Compound	Symmetry	Method	Result
actinium nickel osmium oxide AcNiOsO6	P312, trigonal	r²SCAN+U	electrons per atom (filled shells, Os 5d) 4.8; band centre from the valence band top (filled shells, Os 5d) -6.18 eV; electrons per atom (filled shells, O 2p) 4.8; band centre from the valence band top (filled shells, O 2p) -3.81 eV
BaSr3Mg8	R3m	DFT (r2SCAN)	electrons per atom (filled shells, Ba 5p) 6.0; band centre from the Fermi level (filled shells, Ba 5p) -14.04 eV